{"formula": "SiH2Cl–H bond-breaking step SiH3Cl* → SiH2Cl* + H* on Ni-terminated δ-Ni2Si(100) (b < a < c) with 13.4 Si nm⁻² preadsorbed", "case": "1.05 nm² cell", "xc": "rev-vdW-DF2", "remark": "the surface itself rearranges", "breaking Si-H bond distance at the TS [Å]": 1.66, "imaginary frequency of the transition state (magnitude, rigid slab) [1/cm]": 206, "Bader charge on the adsorbate in the transition state (net) [e]": -0.25, "E_ZPE(TS) − E_ZPE(IS) [eV]": -0.08}
{"formula": "tetragonal (P42/nmc) HfO2 with Sr on 6.25% of the cation sites and Ta on 12.5% of the cation sites", "case": "stress-free, one quasi-random Hf26Ta4Sr2O64 cell", "xc": "r2SCAN+rVV10", "remark": "this method missed its lab check; the tetragonal cell is distorted, and is tetragonal only on average", "average clamped static dielectric constant": 27.3, "lowest principal low-frequency permittivity at constant strain, electronic plus ionic": 24.5, "middle principal static relative permittivity at fixed strain": 27.2, "maximum principal value of the clamped static dielectric tensor (constant strain)": 30.2}
{"formula": "Cu", "sg": "Fm-3m, cubic", "case": "pair of substitutional Ti and F atoms on the Cu sublattice, 108-site supercell", "xc": "r²SCAN", "remark": "not checked against measurements; only an order of magnitude, with no vibrational entropy", "log₁₀ Keq for the pairing reaction X + Y ⇌ XY at 100 °C (dilute limit, concentrations normalized per host atom)": 10.8, "log₁₀ Keq for the pairing reaction X + Y ⇌ XY at 400 °C (dilute limit, concentrations normalized per host atom)": 6.0}
{"formula": "4H-SiC", "case": "complex formed by antisite carbon on the silicon sublattice and a substitutional magnesium impurity at the silicon site (CSi–MgSi), 4H polytype, charge +1, spin 3/2, on the hexagonal site of Si and the quasi-cubic site of Si, about Cs symmetry, nucleus: C with 3 Si at 1.85 to 1.87 Å, with the most spin", "xc": "PBEsol on HSE06 geometries", "carbon-13 contact hyperfine coupling [MHz]": 28.5, "dipolar part of the ¹³C hyperfine interaction, (A∥ − A_iso)/2 [MHz]": 17.1, "local spin population from Voronoi analysis [electrons]": 0.642}
{"formula": "InGaZnO4 in the amorphous phase", "case": "O atom (bonded to 2 Ga and 1 Zn; 4.00 Å from the defect) at an O vacancy with one H 2.1 Å away (charge -1; as H on metal; the missing O was bonded to 1 Ga and 2 Zn; the metals nearest to the vacant site are Zn at 1.4 Å, Ga at 1.6 Å, Zn at 2.8 Å, Zn at 3.4 Å and Zn at 3.6 Å)", "xc": "LAK on r2SCAN geometries", "remark": "such values missed their lab check; a learned potential made the glass; metals trap two of the electrons, and in HSE06 such forms are almost never as stable as charge +1; the sign means little, as η is near 1", "C_Q(¹⁷O) [MHz]": -4.27}
{"formula": "amorphous multicomponent oxide with In, Ga and Zn cations in a mole ratio of 1:4:1", "case": "O atom (bonded to 1 In, 2 Ga and 1 Zn at 1.81 to 2.42 Å), defect-free, quenched sample 6", "xc": "LAK on r2SCAN geometries", "remark": "such values missed their lab check; a learned potential made the glass", "C_Q(¹⁷O) [MHz]": 3.89}
{"formula": "gaseous CrO2Cl2", "case": "name: dichlorodioxochromium", "xc": "G0W0@ωB97X-D3(BJ)//ωB97X-D3(BJ)", "remark": "not checked against measurements", "EB of occupied level 13 (numbered from the HOMO, degenerate levels grouped) [eV]": 30.0}
{"formula": "bare ZrN(100) following sulfur adsorption, 7.2 × 10¹⁴ cm⁻² S added", "case": "0.84 nm² cell", "xc": "r2SCAN+rVV10", "remark": "a rebuilt layer, which a real surface needn't reach; from a provisional projection; the slab may be too thin", "initial-state average ICOHP of the back bonds to N left unbroken, for surface Zr that gains 1 added S neighbors [eV]": -3.69, "bond-averaged ICOHP for intact back bonds from surface Zr with 1 added S to neighboring N, after modification [eV]": -3.71}